First-principles data

When intermetallic RuIr (P4/mmm) is calculated with PBEsol, the a is 2.682 Å, the lattice parameter c is 3.805 Å, the density is 17.79 g cm⁻³, the average nearest-neighbor distance is 2.682 Å and the shortest interatomic contact is 2.682 Å.